Computed values

compound & symmetry & system & theory & remark & result \\
\hline
Ni3IrHf2Si4 & P-4m2 & cobalt incorporated on the nickel sublattice (8-fold site), substituted fraction x = 1/12 & GGA-PBEsol & - & energy of substitution -0.15 eV \\
Li2O & P42/mnm & (001) surface, 4.6 Å film & GGA-PBEsol & - & E_vac − E_VBM 4.68 eV \\
Sn2Ni3CuSb & Cm & neutral nickel on the tin site (6-fold site), 35-atom host supercell, chemical potentials taken from the elemental phases & r²SCAN & - & defect formation enthalpy ΔHf 1.76 eV \\
Au3Ca4Sb & I4/mmm & platinum incorporated on the gold sublattice (14-fold site), substituted fraction x = 1/12 & GGA-PBEsol & - & energy of substitution 0.23 eV \\
Nb3NaO8 & Ibam & titanium incorporated on the niobium sublattice (8-fold site), substituted fraction x = 1/6 & MGGAC & doubtful: the moment doesn't fit the electron count, so bands are partly filled on this k-mesh & calculated maximum gap around the Fermi energy 2.766 eV; calculated occupied-unoccupied gap 0.000 eV \\
ordered Hg0.75Zn0.25S & Cm & (0 1 0) slab, 8.1 Å slab & MACE-MPA-0 (machine-learned potential) & - & surface energy per unit area 0.18 J m⁻² \\
HgMoNi2 & P4/mmm & - & GGA-PBEsol & - & elastic stiffness constant C33 227.4 GPa; elastic stiffness constant C44 85.04 GPa; VRH Poisson's ratio 0.337; longitudinal sound velocity vl (polycrystalline) 4.745 km s⁻¹; polycrystalline shear wave velocity 2.354 km s⁻¹; Debye temperature from elastic constants 327.8 K \\
Ca2In3 & Fdd2 & (100) surface, 5.4 Å film & GGA-PBEsol & - & work function φ 3.42 eV \\
NiAl6 & R-3 & (0001) surface, 11.2 Å film & r²SCAN & - & surface energy per unit area 0.91 J m⁻² \\
BaMnNiP2 & I-4m2 & - & MACE-MPA-0 (machine-learned potential) & - & elastic stiffness constant C44 43.96 GPa; VRH Poisson's ratio 0.246; longitudinal sound velocity vl (polycrystalline) 4.692 km s⁻¹; polycrystalline shear wave velocity 2.723 km s⁻¹; Debye temperature from elastic constants 339.6 K \\
NiCaPN & P4/nmm & (1 0 0) slab, 10.9 Å slab & r²SCAN & - & work function φ 3.27 eV \\
Mn2MoB4 & Immm & (1 0 0) slab, 7.5 Å slab & HSE & - & calculated electronic band gap 0.00 eV \\
K2RbI3 & P-3m1 & (11-20) slab, 12.6 Å slab & PET-MAD-S 1.6 (machine-learned potential) & - & surface energy per unit area 0.20 J m⁻² \\
NbTi4HfN6 & P4mm & zirconium incorporated on the hafnium sublattice, substituted fraction x = 1/4 & r²SCAN & doubtful & energy of substitution 0.11 eV \\
Ti2N & P-3m1 & Se substituting for N, 1 in 9 & r²SCAN & - & cell parameter a 3.058 angstrom; c-axis lattice parameter 4.821 angstrom; avg. dopant–NN distance (6 neighbors) 2.347 angstrom; change in average atomic volume 5.459 % \\
Ni2CoTa & I-4m2 & - & r²SCAN & - & electronic density of states near the Fermi level (within about 0.2 eV) 0.819 states/eV per atom; Fermi velocity averaged over the Fermi surface 2.493 10⁵ m/s \\
IrZr & P21/m & - & GGA-PBEsol & - & electronic density of states near the Fermi level (within about 0.4 eV) 0.452 states/eV per atom \\
filled skutterudite Pt4BaGe12 & - & silver incorporated on the platinum sublattice, substituted fraction x = 1/8 & rev-vdW-DF2 & - & electronic density of states near the Fermi level (within about 0.4 eV) 0.486 states/eV per atom \\
ordered GaTe0.25S0.75 & Cm & 2D slab, layer count 2 & TASK & doubtful & electron affinity 2.85 eV \\
Co3NiSiGe & Pmn21 & neutral Ni-on-Co antisite (next to 5 Co, 3 Ge, 3 Ni and 2 Si), 24-atom cell, from the pure elements & GGA-PBEsol & - & defect formation enthalpy ΔHf -0.16 eV \\
Co4Rh & I4/mmm & (1 1 0) slab, 7.2 Å slab & HSE & doubtful: it includes the strain energy of another functional's geometry & surface energy per unit area 1.79 J m⁻² \\
Al8Fe4La & I4/mmm & neutral iron monovacancy, 26-site supercell & HSE & - & electronic density of states near the Fermi level (within about 0.4 eV) 0.303 states/eV per atom; electron spin polarization in an energy window around EF -20.09 %; total spin moment ms of the cell 17.47 μ_B; largest on-site spin moment 2.815 μ_B \\
Ti2Nb4TaC7 & R-3m & - & GGA-PBEsol & - & elastic stiffness constant C33 537.3 GPa; elastic stiffness constant C44 237.1 GPa; VRH Poisson's ratio 0.223 \\
ordered InTe0.4Se0.4S0.2 & R3m & (11-20) slab, 6.2 Å slab & GGA-PBEsol & - & surface energy per unit area 0.35 J m⁻² \\
Ni5CuTe8 & I-4m2 & neutral interstitial nitrogen atom, 28-site supercell & r²SCAN & - & electronic density of states near the Fermi level (within about 0.4 eV) 0.544 states/eV per atom \\
Ga7W4Ta2B & C2 & - & r²SCAN & - & electronic density of states near the Fermi level (within about 0.4 eV) 0.443 states/eV per atom \\
AuBa8N2 & C2/m & - & AM05 & - & electronic density of states near the Fermi level (within about 0.4 eV) 0.577 states/eV per atom \\
AuK2Sb & Cmcm & neutral potassium self-interstitial, 32-site supercell & GGA-PBEsol & doubtful & total spin moment ms of the cell 0.246 μ_B; largest on-site spin moment 0.020 μ_B \\
Zn5CdS6 & Cm & neutral sulfur monovacancy (site 4 of 6), 48-atom host supercell, chemical potentials taken from the elemental phases & LDA & doubtful: it includes the strain energy of another functional's geometry & defect formation enthalpy ΔHf 4.43 eV \\
Ga2BN3 & Imm2 & (1 0 0) slab, 5.9 Å slab & HSE & doubtful: it includes the strain energy of another functional's geometry & surface energy per unit area 1.46 J m⁻² \\
VTiGe & I4/mmm & (0 0 1) slab, 13.8 Å slab & r2SCAN+D3(BJ) & - & surface energy per unit area 2.19 J m⁻² \\
FeIr4Co3 & C2/m & Ni substituting for Ir, 1 in 16 & GGA-PBEsol & doubtful: it relaxed to a cell whose proportions differ from the given one's by over 8% & electronic density of states near the Fermi level (within about 0.4 eV) 1.326 states/eV per atom; electron spin polarization in an energy window around EF 1.05 %; total spin moment ms of the cell 16.52 μ_B; largest on-site spin moment 2.174 μ_B \\